Simulation summary

Within BEEF-vdW, a substitutional silver impurity at the nickel site ($\mathrm{Ag_{Ni}}$) in infinite-layer LaNiO$_{2}$ (1 of 8 replaced) (remark: doubtful: it includes the strain energy of another functional's geometry) is found to have a substitution energy of 1.19 eV.
A substitutional iodine impurity at the selenium site ($\mathrm{I_{Se}}$) (6-fold site) in Bi$_{3}$Se$_{4}$ [R$\bar{3}$m] (1 of 16 replaced) was studied in rMS-RPBEl (remark: doubtful: it includes the strain energy of another functional's geometry), where its substitution energy equals 1.17 eV.
Na substituting for Si in Ba3SiO5 [I4/mcm] (1 in 4) was studied in r2SCAN+rVV10, where its substitution energy equals 11.79 eV.
A substitutional germanium impurity at the arsenic site ($\mathrm{Ge_{As}}$) in AsBiTe$_{4}$Tl$_{2}$ [P2/m] (1 of 4 replaced) was studied in N12, where its substitution energy equals 0.01 eV.
Sc substituting for Al (3-fold site) in Ga2Al2N3P [R3m] (1 in 8) was studied in DFT (PBEsol), where its substitution energy equals -0.76 eV.
A substitutional germanium impurity at the aluminum site ($\mathrm{Ge_{Al}}$) (site 2 of 2) in D022 niobium trialuminide [I4/mmm] (1 of 27 replaced) was studied in MACE-MPA-0 (machine-learned potential), where its substitution energy equals 0.43 eV.
A substitutional platinum impurity at the hafnium site ($\mathrm{Pt_{Hf}}$) in cubic trihafnium tetranitride [I$\bar{4}$3d] (1 of 12 replaced) was studied in r2SCAN+rVV10, where its substitution energy equals 7.88 eV.
Si substituting for P in monazite-type BiPO4 [P21/c] (1 in 4) was studied in r2SCAN+rVV10, where its substitution energy equals 1.43 eV.
Within DFT (PBEsol), a substitutional sulfur impurity at the tellurium site ($\mathrm{S_{Te}}$) in AgNi$_{2}$Te$_{3}$ [P$\bar{3}$m1] (1 of 18 replaced) is found to have a substitution energy of -0.35 eV.
A substitutional tellurium impurity at the arsenic site ($\mathrm{Te_{As}}$) in AsIn$_{4}$PSb$_{2}$ [P3m1] (1 of 4 replaced) was studied in DFT (PBEsol), where its substitution energy equals 0.23 eV.
A substitutional zinc impurity at the bismuth site ($\mathrm{Zn_{Bi}}$) in Bi$_{2}$O$_{5}$Sr$_{2}$ [P2$_{1}$/c] (1 of 8 replaced) was studied in hybrid DFT (HSE06) (remark: doubtful: a missing or small moment may come from starting with too little spin, or none), where its substitution energy equals 1.45 eV.
Within r2SCAN+SOC, a substitutional bismuth impurity at the indium site ($\mathrm{Bi_{In}}$) (next to 2 Sb and 4 Se) in In$_{2}$SbSe [P4/mmm] (1 of 16 replaced) (remark: doubtful: it includes the strain energy of another functional's geometry) is found to have a substitution energy of 0.71 eV.